Computed values

crystal & space group & method & result \\
\hline
cubic VCrIrSi & #216 & DFT (r2SCAN) & electron occupation of the 3p subshell per silicon atom 2.9; band center ε_3p − E_F of occupied Si states -5.15 eV \\
tetragonal Ti2FeNi9 & #123 & DFT (r2SCAN) & electron occupation of the 3d subshell per titanium atom 3.0; band center ε_3d − E_F of occupied Ti states -2.91 eV; electron occupation of the 3d subshell per iron atom 6.5; band center ε_3d − E_F of occupied Fe states -3.90 eV; electron occupation of the 3d subshell per nickel atom 8.8; band center ε_3d − E_F of occupied Ni states -2.30 eV \\
orthorhombic RbKPtS2 & #44 & r2SCAN+rVV10 & electron occupation of the 4p subshell per rubidium atom 6.0; occupied Rb 4p band center relative to the valence band maximum -11.25 eV; electron occupation of the 3p subshell per potassium atom 6.0; occupied K 3p band center relative to the valence band maximum -14.33 eV; electron occupation of the 5d subshell per platinum atom 8.7; occupied Pt 5d band center relative to the valence band maximum -2.75 eV \\
CeNiC2 & Amm2 & DFT (r2SCAN) & electron occupation of the 2p subshell per carbon atom 3.2; band center ε_2p − E_F of occupied C states -5.26 eV \\